Computed values

We ran revTPSS on Fe2PBr (space group R-3m) and found that its mean Fermi velocity is 1.681 10⁵ m/s and its largest spin moment on one atom is 1.006 μB.
We ran PBE on AuInSb2 (space group P3m1) (using the InGaSb2 cell parameters) (remark: doubtful) and found that its mean Fermi velocity is 4.182 10⁵ m/s.